formula & symmetry & system & method & remark & result \\
\hline
Pt$_2$ZnGe$_2$ & - & thin (11-20)-oriented layer, about 9 Å thick (on the ordered crystal's own axes), with Ag for the outermost Pt & GGA-PBEsol & - & N(E) within ~0.2 eV of E$_F$ 0.388 states/eV per atom \\
NaFe2Sb2 & I4/mmm & - & DFT-LDA & - & N(E) within ~0.2 eV of E$_F$ 0.511 states/eV per atom; spin polarization ratio near the Fermi energy 12.27 %; largest on-site spin moment 2.216 μ_B \\
L12 FePd$_3$ & - & (311)-oriented surface, 3.5 Å film & AM05 & - & N(E) within ~0.2 eV of E$_F$ 0.865 states/eV per atom; spin polarization ratio near the Fermi energy -47.74 %; largest on-site spin moment 3.459 μ_B \\
LaAu$_2$GaSi & P4/nmm & (100)-oriented surface, 8.7 Å film & HSE & - & N(E) within ~0.2 eV of E$_F$ 0.469 states/eV per atom \\
ZnIn$_8$ & I4/mmm & (100)-oriented surface, 9.9 Å film & DFT-LDA & doubtful & N(E) within ~0.2 eV of E$_F$ 0.462 states/eV per atom \\
Y$_4$N$_3$ & R-3m & (11-20)-oriented surface, 6.9 Å film & r²SCAN & - & N(E) within ~0.2 eV of E$_F$ 0.746 states/eV per atom \\
HgBi$_2$ & P-3m1 & (0001)-oriented surface, 10.7 Å film & v2-sregTM & - & N(E) within ~0.2 eV of E$_F$ 0.909 states/eV per atom \\
Au$_3$Ag$_4$ & Immm & - & GGA-PBEsol & - & N(E) within ~0.2 eV of E$_F$ 0.267 states/eV per atom; arithmetic mean of the Voigt and Reuss shear moduli 35.10 GPa; polycrystalline Young's modulus (Hill) 97.32 GPa; Poisson's ratio (Voigt–Reuss–Hill average) 0.387; polycrystalline longitudinal elastic wave velocity v$_l$ 3.620 km s⁻¹; polycrystalline shear wave velocity 1.557 km s⁻¹ \\
BaGa & P63/mmc & (11-20) surface, 8.4 Å film & HSEsol & doubtful & N(E) within ~0.2 eV of E$_F$ 0.989 states/eV per atom \\
FeCo$_5$ & P4/mmm & - & TM & - & N(E) within ~0.2 eV of E$_F$ 0.891 states/eV per atom; spin polarization ratio near the Fermi energy -64.13 %; largest on-site spin moment 2.484 μ_B \\
Y$_2$Pt$_4$InAl & P-3m1 & - & OFR2 & - & N(E) within ~0.2 eV of E$_F$ 0.527 states/eV per atom \\
Y2Pt6Si & R-3m & (0001) surface, 5.8 Å film & r²SCAN & - & N(E) within ~0.2 eV of E$_F$ 0.542 states/eV per atom \\
YRh2GaSi & P4/nmm & (100) surface, 4.1 Å film & BEEF-vdW & - & N(E) within ~0.2 eV of E$_F$ 0.476 states/eV per atom \\
tetragonal YC$_2$ & - & - & MS0 & - & N(E) within ~0.2 eV of E$_F$ 0.242 states/eV per atom; Fermi-surface average of v$_F$ 9.648 10⁵ m/s \\
CaC6 & R-3m & (10-10) surface, 6.2 Å film & HSE & doubtful & N(E) within ~0.2 eV of E$_F$ 0.175 states/eV per atom \\
Sr$_2$AgGa & Amm2 & (010)-oriented surface, 4.5 Å film & GGA-PBEsol & doubtful & N(E) within ~0.2 eV of E$_F$ 0.716 states/eV per atom \\
BaAu$_4$As$_2$ & C2/m & - & rVV10 & - & N(E) within ~0.2 eV of E$_F$ 0.286 states/eV per atom \\
PdNiAuIn$_2$ & P3m1 & (11-20)-oriented surface, 8.8 Å film & HSE & - & N(E) within ~0.2 eV of E$_F$ 0.317 states/eV per atom \\
ZnSn$_2$Bi & R3m & - & sX-LDA & - & N(E) within ~0.2 eV of E$_F$ 0.386 states/eV per atom; Fermi-surface average of v$_F$ 9.330 10⁵ m/s \\
Ba$_3$Sr$_2$Pt & Immm & (010)-oriented surface, 12.3 Å film & GGA-PBEsol & - & N(E) within ~0.2 eV of E$_F$ 1.015 states/eV per atom \\
HfZr$_2$NbN$_4$ & R-3m & - & GGA-PBEsol & - & N(E) within ~0.2 eV of E$_F$ 0.355 states/eV per atom; arithmetic mean of the Voigt and Reuss shear moduli 165.8 GPa; polycrystalline Young's modulus (Hill) 417.1 GPa; elastic constant C$_{11}$ 493.4 GPa; elastic constant C$_{12}$ 155.5 GPa; elastic constant C$_{13}$ 209.0 GPa \\
Y$_4$RuCu$_3$ & P4/mmm & - & HSE & - & N(E) within ~0.2 eV of E$_F$ 0.541 states/eV per atom \\
Ag$_2$CuIn$_4$ & C2/m & (110)-oriented surface, 8.1 Å film & HSE12s & - & N(E) within ~0.2 eV of E$_F$ 0.422 states/eV per atom \\
Ti10Sn7 & P-31m & (10-10) surface, 14.1 Å film & HSE & - & N(E) within ~0.2 eV of E$_F$ 0.657 states/eV per atom \\